formula; method; remark; energy at the lower step edge relative to the terrace [eV]
isolated Ti adatom at a close-packed step edge of Cu(100); PBEsol; -; -0.702
a single Ru adatom at a close-packed step of Rh(100); r²SCAN+rVV10; "the program warned about an electronic state; functionals disagree on its spin; the slab's magnetism may be an artefact"; -0.359
isolated Mo adatom at a close-packed step edge of Ir(100); r²SCAN+rVV10; -; -0.270
a single Cu adatom at an A step (with a square microfacet) of Al(111); RPBE; -; -0.780
single Mo adatom at a step running parallel to the close-packed rows of Mo(110); PBEsol; -; -0.640
a single Ta adatom at an A step (with a square microfacet) of Ru(0001); PBEsol; -; -1.320
a single Co adatom at a B step (with a triangular microfacet) of Pt(111); RPBE; -; -0.539
Ta monomer at an A step (square microfacet) on Co(0001); RPBE; -; -0.833